{"formula": "RbCuC₂", "sg": "P4/mmm, tetragonal", "xc": "RPA@r2SCAN", "formation energy [eV/atom]": 0.20}
{"formula": "BaMgAu", "sg": "P6̄2m, hexagonal", "xc": "LDA", "remark": "doubtful: it includes the strain energy of another functional's geometry", "formation energy [eV/atom]": -0.54}